CSe2 (carbon diselenide) (space group Cmce, #64) by rev-vdW-DF2 -> threshold energy for strong absorption (10 per micrometer) 2.181 eV, optical reflectivity at a wavelength of 589 nm 34.63 %, optical constant n at 589 nm 3.847, k at 589 nm 0.215, optical constant n at 193 nm 1.502, k at 193 nm 0.320
Hg2Cd2S3Te (space group Cm), on the lattice of Hg2Zn2S3Te by HSE (remark: doubtful: the cells may differ in a second way, such as a distortion that only some of them made, so their differences needn't come from the stated change) -> threshold energy for strong absorption (10 per micrometer) 2.467 eV, optical reflectivity at a wavelength of 589 nm 23.85 %, optical constant n at 589 nm 2.866, k at 589 nm 0.329, optical constant n at 193 nm 2.480, k at 193 nm 1.783
Pb5CdS3Te3 (space group P3m1) by r²SCAN -> threshold energy for strong absorption (10 per micrometer) 1.523 eV, optical reflectivity at a wavelength of 589 nm 52.38 %, optical constant n at 589 nm 5.589, k at 589 nm 1.879, optical constant n at 193 nm 1.192, k at 193 nm 1.549
HfTiGe2O8 (space group I-4, #82), (001)-plane biaxial strain: +1.6%, cell clamped out of plane by GGA-PBEsol -> threshold energy for strong absorption (10 per micrometer) 2.661 eV, optical reflectivity at a wavelength of 589 nm 20.33 %, optical constant n at 589 nm 2.642, k at 589 nm 0.000, optical constant n at 193 nm 1.992, k at 193 nm 1.201
ZnPb3O4 (space group Amm2, #38) by r²SCAN -> threshold energy for strong absorption (10 per micrometer) 2.144 eV, optical reflectivity at a wavelength of 589 nm 24.23 %, optical constant n at 589 nm 2.861, k at 589 nm 0.444, optical constant n at 193 nm 1.836, k at 193 nm 1.484
SbGaO2Se (space group P4mm), +1.5% biaxial strain in the (001) plane, other dimensions held by r²SCAN -> threshold energy for strong absorption (10 per micrometer) 2.443 eV, optical reflectivity at a wavelength of 589 nm 30.74 %, optical constant n at 589 nm 3.476, k at 589 nm 0.199, optical constant n at 193 nm 1.815, k at 193 nm 1.876
LiSeAsS (space group Cm, #8), +1% (100) biaxial strain by HSE -> threshold energy for strong absorption (10 per micrometer) 1.008 eV, optical reflectivity at a wavelength of 589 nm 39.72 %, optical constant n at 589 nm 3.395, k at 589 nm 1.792, optical constant n at 193 nm 2.371, k at 193 nm 1.435
AuTlI4 (space group C2/m, #12), 1 GPa by HSE -> threshold energy for strong absorption (10 per micrometer) 1.745 eV, optical reflectivity at a wavelength of 589 nm 32.62 %, optical constant n at 589 nm 2.858, k at 589 nm 1.442, optical constant n at 193 nm 1.689, k at 193 nm 1.724